{"formula": "cyclo-CCCH2CCHCHCHCH adsorbed on the Al/Ir-terminated IrAl(110) surface", "xc": "RPBE//rev-vdW-DF2", "remark": "the same calculation in rev-vdW-DF2 missed its lab check", "formation energy (against CH4(g) and H2(g)) [eV]": 12.16}
{"formula": "clean In2O3(111) surface of the bixbyite phase", "case": "reaction In* + 3 HCl(g) + 2 THF(g) → In vacancy holding 3 H + InCl3(THF)2(g) at a top In atom (originally bonded to 5 O), cell area 1.78 nm²", "xc": "r²SCAN+rVV10", "remark": "not checked against measurements", "overall reaction energy per atom removed [eV]": -3.32}
{"formula": "the reaction Ir(EtCp)(cod)* → Ir(cyclo[CCH2CH2CHCHCH2CH2CH])(EtCp)* + H* on Ir(111) precovered with 0.6 (EtCp) per nm²", "case": "1.61 nm² cell, cod: 1,5-cyclooctadiene", "xc": "harmonic transition-state theory on RPBE//rev-vdW-DF2", "remark": "may be too fast, as any rise to the separated fragments isn't counted; the reactant is unbound in this method, so this means little", "log10 of the forward rate constant in s⁻¹ (200 °C)": 4.1, "log10 of the forward rate constant in s⁻¹ (300 °C)": 5.6, "log10 of the forward rate constant in s⁻¹ (400 °C)": 6.7}
{"formula": "Cu", "sg": "Fm-3m", "case": "in biaxial tension in (100), equal strains in the plane, free along its normal", "xc": "RPBE", "mean in-plane true stress (at 0.8% biaxial strain) [GPa]": 0.83, "mean in-plane true stress (at 2% biaxial strain) [GPa]": 1.81, "mean in-plane true stress (at 4% biaxial strain) [GPa]": 2.77, "mean in-plane true stress (at 5% biaxial strain) [GPa]": 2.94, "mean in-plane true stress (at 6% biaxial strain) [GPa]": 2.89, "mean in-plane true stress (at 8% biaxial strain) [GPa]": 2.30}